First-principles data

Within DFT-r2SCAN, Y2MgCo2 (C2/c) is found to have a bulk modulus of 57 GPa.
Within r2SCAN+rVV10, Ba3Mg2Bi2Sb2 (C2/m) is found to have a plasma frequency of 0.76 eV, a rms Fermi velocity of 2.79 ×10⁵ m/s, a resistivity times mean free path of 258 ×10⁻¹⁶ Ω m², a lowest plasma frequency of 0.25 eV, a highest plasma frequency of 0.99 eV and a resistivity times mean free path along best axis of 157 ×10⁻¹⁶ Ω m².